| compound | symmetry | functional | enthalpy of formation [eV/atom] | observed |
|---|---|---|---|---|
| tetragonal MgHg<sub>2</sub>Cd<sub>2</sub>Se<sub>5</sub> (magnesium mercury cadmium selenide) | I-4m2, no. 119 | r²SCAN+rVV10 | -0.67 | - |
| orthorhombic ZnAlGe<sub>5</sub>P<sub>3</sub> | Imm2, no. 44 | DFT (r2SCAN) | -0.21 | - |
| Cu9Cd3SnSb3Se12S | R3 | hybrid DFT (HSE06) | -0.39 | - |
| tetragonal Ta<sub>4</sub>CoSi (tantalum cobalt silicide) | P4/mbm, no. 127 | DFT (r2SCAN) | -0.42 | - |
| ScZr2 | R-3m | DFT (r2SCAN) | 0.05 | - |
| hexagonal HfZrB<sub>4</sub> (hafnium zirconium boride) | P6/mmm, no. 191 | DFT (r2SCAN) | -1.07 | - |
| trigonal HgPtTe<sub>2</sub>Cl<sub>2</sub> | P3<sub>1</sub>21, no. 152 | r²SCAN+rVV10 | -0.61 | - |
| monoclinic Sr<sub>4</sub>La<sub>5</sub>C<sub>18</sub> (strontium lanthanum carbide) | C2/m, no. 12 | DFT (r2SCAN) | -0.23 | - |
| tetragonal Y<sub>5</sub>Pt<sub>4</sub>AuSnSb<sub>4</sub> | I-4, no. 82 | DFT (r2SCAN) | -1.27 | - |
| orthorhombic CsSmCdTe<sub>3</sub> (cesium samarium cadmium telluride) | Cmcm, no. 63 | r²SCAN+rVV10 | -1.31 | - |
| (SF3)(BF4) | P63mc | HSE06+D3 | -2.29 | (SF3)(BF4) (phase not stated): formation enthalpy = -2025 kJ/mol (298 K) |
| orthorhombic SrCu<sub>10</sub>O<sub>6</sub> (strontium copper oxide) | Aea2, no. 41 | r²SCAN+U | -0.85 | - |
| InGaAlBiSb2 | P3m1 | DFT (r2SCAN) | -0.17 | - |
| monoclinic Cs<sub>3</sub>SrSiS<sub>4</sub>I | P2<sub>1</sub>/c, no. 14 | DFT (r2SCAN) | -1.63 | - |
| cubic Li-Mg-Bi compound Li<sub>2</sub>MgBi | Fm-3m, no. 225 | r²SCAN+rVV10 | -0.35 | - |
| trigonal Hf<sub>4</sub>Al<sub>3</sub>SiC<sub>7</sub> | P3m1, no. 156 | DFT (r2SCAN) | -0.67 | - |